First-principles data

RbK3Bi8 (space group P-4m2) / PET-MAD-S 1.6 (machine-learned potential) (remark: doubtful) / KBi2–RbBi2 mixing energy (Fd-3m endmembers as reference): -0.062 meV/atom